formula & case & method & remark & band centre of the lowest Ti d band within the conduction band, measured from the valence band maximum [eV] & E_d,min − E_V for the lowest Ti d level in the conduction band [eV] & maximum energy of the lowest Ti d-derived band within the conduction band above E_VBM [eV] & fractional occupation of the lowest Ti d level in the CB [%] & Ti contribution to the lowest Ti d level in the conduction band [%] \\
\hline
4H-SiC:Ti (P63mc, 1.56% of Si sites, [Ti] = 7.6×10²⁰ cm⁻³) & neutral dopant in a periodic supercell, quasi-cubic site with 4 C neighbors, undoped r2SCAN lattice parameters, 3m site symmetry, without SOC & TASK on r2SCAN geometries & not checked against measurements; another form is close in energy, and other methods may prefer it & 3.20 & 3.02 & 3.59 & 0.0 & 66 \\